Simulation summary

α-Al₂O₃(0001) slab with a fluorinated surface holding 15.3 F per nm², reaction Al* + F* + Ga(NMe2)3(g) → Al(NMe2)* + GaF(NMe2)2(g) at a top Al atom (originally bonded to 3 O and 3 F), 1.37 nm² cell
functional: rev-vdW-DF2//r²SCAN+rVV10
remark: not checked against measurements
reaction energy of the ligand's uptake: 1.28 eV

amorphous HfO2 with 6.7 F per nm², reaction Hf* + F* + HNMe2(g) → Hf(NMe2)* + HF(g) at a top Hf atom (originally bonded to 5 F and 1 O), 1.19 nm² cell
functional: ωB97M-V//r²SCAN+rVV10
remark: not checked against measurements; one patch of a glass that a learned potential made; the surface is metastable, as it has a lower form
reaction energy of the ligand's uptake: 0.72 eV

alpha-AlF₃ (011̄2) slab with one surplus AlF₃ formula unit on the surface, reaction AlH* + F* + SiH4(g) → AlH2* + SiH3F(g) at the added Al atom (originally bonded to 5 F), 1.92 nm² cell
functional: RPBE//r²SCAN+rVV10
remark: not checked against measurements; a state may be metastable
reaction energy of the ligand's uptake: 0.90 eV

fluorinated monoclinic ZrO2(-111), with 18.0 F per nm², reaction ZrCl* + F* + SiCl4(g) → ZrCl2* + SiFCl3(g) at a top Zr atom (originally bonded to already come out onto the surface, 6.4 Å from its site, and has 6 F), in a rebuilt form of the surface, 1.33 nm² cell
functional: rev-vdW-DF2//r²SCAN+rVV10
remark: not checked against measurements; the surface has many rebuilt forms, and lower ones may exist; the surface is metastable, as it has a lower form
reaction energy of the ligand's uptake: -0.21 eV

non-crystalline HfF₄, reaction HfBr* + F* + SiBr4(g) → HfBr2* + SiFBr3(g) at a top Hf atom (originally bonded to 6 F), 1.39 nm² cell
functional: HSE06-D3(BJ)//r²SCAN+rVV10
remark: not checked against measurements; one site of one small amorphous model
reaction energy of the ligand's uptake: -0.28 eV

β-phase ZrF₄(100), reaction ZrCl3* + F* + SiCl4(g) → ZrCl4* + SiFCl3(g) at a top Zr atom (originally bonded to 6 F), 1.54 nm² cell
functional: rev-vdW-DF2//r²SCAN+rVV10
remark: not checked against measurements; a state may be metastable
reaction energy of the ligand's uptake: 0.28 eV

β-ZrF4(100), reaction Zr* + F* + SiH4(g) → ZrH* + SiH3F(g) at a top Zr atom (originally bonded to 6 F), 1.54 nm² cell
functional: ωB97M-V//r²SCAN+rVV10
remark: not checked against measurements
reaction energy of the ligand's uptake: 1.20 eV

fluorinated wurtzite ZnO (101̄0) surface with an F coverage of 11.9 nm⁻², reaction Zn(PMe3)* + PMe3(g) → Zn(PMe3)2* at a top Zn atom (originally bonded to 4 F and 1 O), 1.34 nm² cell
functional: RPBE//r²SCAN+rVV10
remark: not checked against measurements; a state may be metastable; the surface is metastable, as it has a lower form
reaction energy of the ligand's uptake: -1.19 eV

clean In₂O₃(111) surface of the bixbyite phase, reaction In(dmae)2* + Hdmae(g) → In(dmae)3* + H* (on O) (dmae = 2-dimethylaminoethoxide) at a top In atom (originally bonded to 5 O), 1.78 nm² cell
functional: r²SCAN+rVV10
remark: not checked against measurements; a state may be metastable; crowded by its periodic images; the last uptake includes an O atom's return to its site
reaction energy of the ligand's uptake: -0.98 eV

NiCl₂(101̄4) with an extra NiCl₂ formula unit, reaction Ni(hfac)* + Cl* + Hhfac(g) → Ni(hfac)2* + HCl(g) at the added Ni atom (originally bonded to 4 Cl), 1.44 nm² cell
functional: ωB97M-V//r²SCAN+rVV10
remark: not checked against measurements; crowded by its periodic images
reaction energy of the ligand's uptake: -0.39 eV

InF₃ (011̄2), reaction In(OCH3)2* + F* + Si(CH3)3(OCH3)(g) → In(OCH3)3* + SiF(CH3)3(g) at a top In atom (originally bonded to 6 F), 1.17 nm² cell
functional: r²SCAN+rVV10
remark: not checked against measurements
reaction energy of the ligand's uptake: -0.22 eV

fluorinated β-Ga2O3(010), with 11.6 F per nm², reaction GaCl2* + F* + SiCl4(g) → GaCl3* + SiFCl3(g) at a top Ga atom (originally bonded to 3 F and 2 O), 1.37 nm² cell
functional: HSE06-D3(BJ)//r²SCAN+rVV10
remark: not checked against measurements; a state may be metastable; the surface is metastable, as it has a lower form
reaction energy of the ligand's uptake: -0.17 eV